Zr4Ru7Ge6 [Im-3m], Pb substituting for Ge, 1 in 12 | DFT (r2SCAN) | density of states within about 0.4 eV of the Fermi level: 0.486 states/eV per atom
Sc₃InHf₂N₆ [#6], neutral scandium on the hafnium site (site 1 of 2), 24-atom supercell | HISS | density of states within about 0.4 eV of the Fermi level: 0.133 states/eV per atom
Hf₂VRh₅ [#55] | WC | density of states within about 0.4 eV of the Fermi level: 0.752 states/eV per atom
Hf₄PtCu [#10] | DFT (r2SCAN) | density of states within about 0.4 eV of the Fermi level: 0.614 states/eV per atom
Ba3SrMg4 [P4/mmm], neutral Mg vacancy (14-fold site), 32-atom cell | TM | density of states within about 0.4 eV of the Fermi level: 1.055 states/eV per atom
MnAu₅Cu₂ [#55], neutral gold on the copper site, 32-atom supercell | DFT (r2SCAN) | density of states within about 0.4 eV of the Fermi level: 0.299 states/eV per atom | spin polarisation near the Fermi level: -12.44 % | net spin moment of the cell: 17.85 μB | largest spin moment on one atom: 4.305 μB
Ta6W5Mo [Immm], neutral Ta vacancy (next to 2 Mo and 6 W), 24-atom cell | DFT-PBEsol | density of states within about 0.4 eV of the Fermi level: 0.822 states/eV per atom
Y10Ga3As3 [P-62m], neutral As vacancy, 32-atom cell | DFT-PBEsol | density of states within about 0.4 eV of the Fermi level: 0.851 states/eV per atom
La₂Ag₃CuAl₄ [#115], aluminum-site gallium (site 2 of 3), with 12.5% gallium | DFT-PBEsol | density of states within about 0.4 eV of the Fermi level: 0.618 states/eV per atom
Ga₃Al₃N₄As₂ [#156] | r2SCAN+SOC | density of states within about 0.4 eV of the Fermi level: 0.089 states/eV per atom
PdAu₂Cu₂Zn₂ [#12] | hybrid DFT (HSE06) | density of states within about 0.4 eV of the Fermi level: 0.244 states/eV per atom
L12 Ni₃Sn | hybrid DFT (HSE06) | density of states within about 0.4 eV of the Fermi level: 0.526 states/eV per atom
Fe₁₁Si₅ [#221], silicon-site gold (site 2 of 3), 1 of 10 replaced | AM05 | density of states within about 0.4 eV of the Fermi level: 0.966 states/eV per atom | spin polarisation near the Fermi level: -6.53 % | net spin moment of the cell: 33.44 μB | largest spin moment on one atom: 2.657 μB
Sr₃Fe₂PbO₉ [#164] | DFT-PBEsol | density of states within about 0.4 eV of the Fermi level: 0.318 states/eV per atom | spin polarisation near the Fermi level: -38.83 % | largest spin moment on one atom: 2.625 μB
RuO₂ (ruthenium dioxide) [#205] | rev-vdW-DF2 | density of states within about 0.4 eV of the Fermi level: 0.570 states/eV per atom
1T-niobium ditelluride, tellurium-site tin, with 5.56% tin | r2SCAN+D3(BJ) (remark: doubtful: the cells may differ in a second way, such as a distortion that only some of them made, so their differences needn't come from the stated change) | density of states within about 0.4 eV of the Fermi level: 0.460 states/eV per atom